First-principles data

With PET-OMat-S (machine-learned potential), we obtain for VRe7 (space group P4/mmm) a shear modulus (Hill average) of 98.95 GPa, a Young's modulus (Hill average) of 269.3 GPa, an elastic constant C11 of 486.3 GPa, an elastic constant C12 of 203.0 GPa, an elastic constant C13 of 287.4 GPa and an elastic constant C33 of 372.6 GPa.